CCSD(T)//ωB97X-D3(BJ) run on electron-induced ion-pair dissociation of gaseous Mn(CO)4 into CO⁺ and Mn(CO)3⁻ (remark: not checked against measurements; some of this molecule's thresholds have a large triples correction; a ground state's spin is unsure) finished: thermochemical threshold energy at 0 K = 14.14 eV
CCSD(T)//ωB97X-D3(BJ) run on gas-phase dissociative electron attachment e⁻ + BBr3(NHMe2) → BBr2(NHMe2) + Br⁻ (remark: not checked against measurements) finished: thermochemical threshold energy at 0 K = 0.85 eV
CCSD(T)//ωB97X-D3(BJ) run on gas-phase dissociative electron attachment e⁻ + Y(iPr)Cl2 → Y(iPr)Cl⁻ (rearranged) + Cl (remark: not checked against measurements) finished: thermochemical threshold energy at 0 K = 4.18 eV
CCSD(T)//ωB97X-D3(BJ) run on gas-phase negative ion formation via e⁻ + ZrF4(AsH3) → ZrF3(AsH3) + F⁻ (remark: not checked against measurements) finished: thermochemical threshold energy at 0 K = 3.46 eV
PBE0-D3(BJ)//ωB97X-D3(BJ) run on the gas-phase dissociative ionization e⁻ + Pt(OH)(hfac) → Pt(hfac)⁺ + OH + 2 e⁻, hfac: hexafluoroacetylacetonato (remark: not checked against measurements) finished: thermochemical threshold energy at 0 K = 11.51 eV
r2SCAN-D4//ωB97X-D3(BJ) run on the gas-phase dissociative electron attachment e⁻ + MnEt(CO)5 → Mn(CO)5 + C2H5⁻ (remark: not checked against measurements) finished: thermochemical threshold energy at 0 K = 2.01 eV
PBE0-D3(BJ)//ωB97X-D3(BJ) run on the gas-phase dissociative ionization e⁻ + Zr(OMe)3(OSiMe3) → Zr(OMe)2(OSiMe3)⁺ (rearranged) + OCH3 + 2 e⁻ (remark: not checked against measurements) finished: thermochemical threshold energy at 0 K = 10.31 eV
CCSD(T)//ωB97X-D3(BJ) run on gas-phase dissociative ionization e⁻ + SiF(OMe)3 → SiF(OMe)2⁺ + OCH3 + 2 e⁻ (remark: not checked against measurements) finished: thermochemical threshold energy at 0 K = 12.27 eV
CCSD(T)//ωB97X-D3(BJ) run on gas-phase dissociative electron attachment e⁻ + ScEt2(OH) → ScEt(OH) + C2H5⁻ (remark: not checked against measurements) finished: thermochemical threshold energy at 0 K = 3.16 eV
CCSD(T)//ωB97X-D3(BJ) run on the gas-phase dissociative electron attachment e⁻ + SiCpF3 → SiF3 + Cp⁻ (remark: not checked against measurements) finished: thermochemical threshold energy at 0 K = 1.74 eV
PBE0-D3(BJ)//ωB97X-D3(BJ) run on gas-phase ion-pair formation e⁻ + ZrF2(NMe2)2 → ZrF2(NMe2)⁻ + NMe2⁺ (rearranged) + e⁻ (remark: not checked against measurements) finished: thermochemical threshold energy at 0 K = 9.03 eV
CCSD(T)//ωB97X-D3(BJ) run on the gas-phase ion-pair formation e⁻ + CrCp(OH) → Cr(OH)⁺ + Cp⁻ + e⁻ (remark: not checked against measurements) finished: thermochemical threshold energy at 0 K = 9.31 eV
PBE0-D3(BJ)//ωB97X-D3(BJ) run on gas-phase dissociative electron attachment e⁻ + SbMe2(NEt2) → SbMe(NEt2)⁻ + CH3 (remark: not checked against measurements) finished: thermochemical threshold energy at 0 K = 1.47 eV
ωB97M-V//ωB97X-D3(BJ) run on gas-phase dissociative electron attachment e⁻ + LaCp2(SiH3) → LaCp(SiH3) + Cp⁻ (remark: not checked against measurements) finished: thermochemical threshold energy at 0 K = 2.77 eV
B2GP-PLYP-D3(BJ)//ωB97X-D3(BJ) run on gas-phase dissociative ionization e⁻ + NbPhCl4 → NbPhCl3 + Cl⁺ + 2 e⁻ (remark: not checked against measurements) finished: thermochemical threshold energy at 0 K = 16.12 eV
ωB97M-V//ωB97X-D3(BJ) run on gas-phase dissociative electron attachment e⁻ + FeCpMe(CO)2 → FeMe(CO)2⁻ + Cp (remark: not checked against measurements; the double hybrid and the other functionals disagree; spin-contaminated) finished: thermochemical threshold energy at 0 K = 2.01 eV
r2SCAN-D4//ωB97X-D3(BJ) run on gas-phase dissociative electron attachment e⁻ + TiCl3(hfac) → TiCl3⁻ + hfac, hfac: hexafluoroacetylacetonato (remark: not checked against measurements) finished: thermochemical threshold energy at 0 K = 2.19 eV
PBE0-D3(BJ)//ωB97X-D3(BJ) run on the gas-phase dissociative electron attachment e⁻ + Y(NH2)(NEtMe)2 → Y(NEtMe)2⁻ + NH2 (remark: not checked against measurements) finished: thermochemical threshold energy at 0 K = 3.40 eV
r2SCAN-D4//ωB97X-D3(BJ) run on gas-phase dissociative ionization e⁻ + ScEt2(OH) → ScEt(OH)⁺ + C2H5 + 2 e⁻ (remark: not checked against measurements) finished: thermochemical threshold energy at 0 K = 8.16 eV
ωB97M-V//ωB97X-D3(BJ) run on the gas-phase dissociative ionization e⁻ + GeMe3(dmp) → GeMe3 + dmp⁺ (rearranged) + 2 e⁻, dmp: 3-dimethylaminopropyl (remark: not checked against measurements) finished: thermochemical threshold energy at 0 K = 8.27 eV
PBE0-D3(BJ)//ωB97X-D3(BJ) run on gas-phase dissociative ionization e⁻ + SeMe(OtBu) → Se(OtBu)⁺ + CH3 + 2 e⁻ (remark: not checked against measurements) finished: thermochemical threshold energy at 0 K = 10.63 eV
PBE0-D3(BJ)//ωB97X-D3(BJ) run on the gas-phase dissociative ionization e⁻ + Co(CO)2(NO)(PMe3) → Co(CO)(NO)(PMe3) + CO⁺ + 2 e⁻ (remark: not checked against measurements) finished: thermochemical threshold energy at 0 K = 15.55 eV
B2GP-PLYP-D3(BJ)//ωB97X-D3(BJ) run on gas-phase dissociative ionization e⁻ + Ge(NH2)(dmamp) → Ge(NH2) + dmamp⁺ (rearranged) + 2 e⁻, dmamp: 1-dimethylamino-2-methyl-2-propoxo (remark: not checked against measurements) finished: thermochemical threshold energy at 0 K = 8.86 eV
CCSD(T)//ωB97X-D3(BJ) run on gas-phase dissociative ionization e⁻ + BCl2(OSiMe3) → BCl(OSiMe3)⁺ + Cl + 2 e⁻ (remark: not checked against measurements) finished: thermochemical threshold energy at 0 K = 11.06 eV
PBE0-D3(BJ)//ωB97X-D3(BJ) run on gas-phase dissociative electron attachment e⁻ + LaCp2(SH) → LaCp(SH)⁻ + Cp (remark: not checked against measurements) finished: thermochemical threshold energy at 0 K = 3.53 eV
PBE0-D3(BJ)//ωB97X-D3(BJ) run on gas-phase ion-pair formation e⁻ + Pd(OH)(dmap) → Pd(dmap)⁺ + OH⁻ + e⁻, dmap: 1-dimethylamino-2-propoxo (remark: not checked against measurements) finished: thermochemical threshold energy at 0 K = 7.97 eV
ωB97M-V//ωB97X-D3(BJ) run on gas-phase dissociative electron attachment e⁻ + Fe(C2Me2)(CO)4 → Fe(C2Me2)(CO)3⁻ + CO, C2Me2: 2-butyne (remark: not checked against measurements; the double hybrid and the other functionals disagree) finished: thermochemical threshold energy at 0 K = -0.75 eV
CCSD(T)//ωB97X-D3(BJ) run on gas-phase negative ion formation via e⁻ + OsO3F2 → OsO3F + F⁻ (remark: not checked against measurements; some of this molecule's thresholds have a large triples correction) finished: thermochemical threshold energy at 0 K = -0.14 eV
B2GP-PLYP-D3(BJ)//ωB97X-D3(BJ) run on gas-phase ion-pair formation e⁻ + VEt4 → VEt3⁺ (rearranged) + C2H5⁻ + e⁻ (remark: not checked against measurements; spin-contaminated) finished: thermochemical threshold energy at 0 K = 8.62 eV
CCSD(T)//ωB97X-D3(BJ) run on the gas-phase dissociative ionization e⁻ + Ta(vinyl)F4 → TaF4 + C2H3⁺ + 2 e⁻ (remark: not checked against measurements) finished: thermochemical threshold energy at 0 K = 12.01 eV
CCSD(T)//ωB97X-D3(BJ) run on gas-phase electron-impact dissociative ionization of AlCl3·py to AlCl3⁺ + neutral pyridine, with 2 electrons outgoing, py: pyridine (remark: not checked against measurements) finished: thermochemical threshold energy at 0 K = 13.31 eV
PBE0-D3(BJ)//ωB97X-D3(BJ) run on gas-phase dissociative ionization e⁻ + MnCp(C2Me2)(CO) → MnCp(CO)⁺ + MeC≡CMe + 2 e⁻, C2Me2: 2-butyne (remark: not checked against measurements; a ground state's spin is unsure) finished: thermochemical threshold energy at 0 K = 7.23 eV